Computed values

At the optPBE-vdW level, Y3Pd3Zn2Cd [Amm2, orthorhombic] (remark: doubtful: it includes the strain energy of another functional's geometry) shows a formation energy from the elements of -0.75 eV/atom.
At the r2SCAN+rVV10 level, Rb2NiCl5 [I4mm] shows a formation energy from the elements of -1.61 eV/atom.